Simulation summary

compound; symmetry; case; functional; remark; ħω_p of the lowest plasmon (most conductive polarisation or polarisation average) [eV]
Li2PdSn; F-43m; -; r2SCAN+rVV10, for the best-conducting or the mean polarisation; above a zero of ε1 at 2.82 eV that is too damped to count; 13.15
Li63Al8N8; P3m1; wavelength: 800, thickness: 10; r2SCAN, for the best-conducting or the mean polarisation; -; 5.43
Nb3VO8; P-4m2; wavelength: 633, thickness: 10; r2SCAN, for the best-conducting or the mean polarisation; above a zero of ε1 at 1.05 eV that is too damped to count; 2.16
Sr3YO4; I4/mmm; -; r2SCAN, for the best-conducting or the mean polarisation; -; 2.13
Y4TaN5; I4/m; -; r2SCAN, for the best-conducting or the mean polarisation; -; 1.96
Y2BiThO4; P4/mmm; -; r2SCAN, for the best-conducting or the mean polarisation; -; 2.03
SrMg2Cd3; P6/mmm; -; r2SCAN, for the best-conducting or the mean polarisation; above a zero of ε1 at 1.19 eV that is too damped to count; 8.95
Mg4Ti2O3N3; P-3m1; -; r2SCAN, for the best-conducting or the mean polarisation; above a zero of ε1 at 1.14 eV that is too damped to count; 18.13